SrMnGe2S6 [C2/c] by r2SCAN+rVV10 => hull distance 109 meV/atom, atomization energy per atom 4.08 eV per atom, crystallographic density D_x 3.23 g/cm^3